We ran r2SCAN+rVV10 on Mo2PtSe6 [C2/m, no. 12] and found that its volume per atom is 21.9 A^3/atom.
We ran optB88-vdW on Zn substituting for Pt (4-fold site) in Pt2Si [P31m] (1 in 18) and found that its electronic DOS in a window of about ±0.4 eV centered on the Fermi energy is 0.142 states/eV per atom.